DFT results

According to the single-layer tool (HSE06, on r2SCAN+rVV10's structure), GeInSe (#166) has an E$_g$ (HSE06, freestanding monolayer) of 1.53 eV. At the the single-layer tool (HSE06, on r2SCAN+D4's structure) level, Hf$_2$S$_3$Se$_3$ (#6) shows an E$_g$ (HSE06, freestanding monolayer) of 1.37 eV. According to HSE06, the bismuth tin telluride Bi$_2$SnTe$_4$ (#166) has an E$_g$ (HSE06, freestanding monolayer) of 1.11 eV. At the the single-layer tool (HSE06, on r2SCAN+D4's structure) level, monoclinic arsenic(III) selenide shows an E$_g$ (HSE06, freestanding monolayer) of 2.62 eV. At the the single-layer tool (HSE06, on r2SCAN+rVV10's structure) level, BiSb$_7$Te$_{12}$ (#12) shows an E$_g$ (HSE06, freestanding monolayer) of 1.12 eV. According to the single-layer tool (HSE06, on r2SCAN+D4's structure), AsSbSe$_3$ (#62) has an E$_g$ (HSE06, freestanding monolayer) of 1.32 eV. At the the single-layer tool (HSE06, on r2SCAN+rVV10's structure) level, As$_2$SeTe$_2$ (#166) shows an E$_g$ (HSE06, freestanding monolayer) of 1.21 eV. According to the single-layer tool (HSE06, on r2SCAN+D4's structure), SSeZr (#156) has an E$_g$ (HSE06, freestanding monolayer) of 1.49 eV. At the the single-layer tool (HSE06, on r2SCAN+rVV10's structure) level, Sb$_4$SeTe$_5$ (#10) shows an E$_g$ (HSE06, freestanding monolayer) of 0.94 eV. According to the single-layer tool (HSE06, on r2SCAN+rVV10's structure), Sb$_2$Te$_4$Zn (#166) has an E$_g$ (HSE06, freestanding monolayer) of 0.63 eV. At the the single-layer tool (HSE06, on r2SCAN+rVV10's structure) level, Bi$_2$OTe$_2$ (#129) shows an E$_g$ (HSE06, freestanding monolayer) of 0.86 eV. According to the single-layer tool (HSE06, on r2SCAN+D3's structure), CdI2-type hafnium(IV) sulfide (orbitals: Hf S) has an E$_g$ (HSE06, freestanding monolayer) of 2.15 eV. According to the single-layer tool (HSE06, on r2SCAN+D3's structure), AlS (P63/mmc) (orbitals: Al S) has an E$_g$ (HSE06, freestanding monolayer) of 2.82 eV. According to HSE06, As$_2$S$_2$Se (#166) has an E$_g$ (HSE06, freestanding monolayer) of 1.45 eV. According to HSE06, As$_2$Sn$_2$Te$_5$ (#164) has an E$_g$ (HSE06, freestanding monolayer) of 0.45 eV. According to the single-layer tool (HSE06, on r2SCAN+rVV10's structure), BiBr$_4$O$_4$Sb$_3$ (#38) has an E$_g$ (HSE06, freestanding monolayer) of 2.64 eV. According to the single-layer tool (HSE06, on r2SCAN+D4's structure), orpiment (diarsenic trisulfide) has an E$_g$ (HSE06, freestanding monolayer) of 3.21 eV.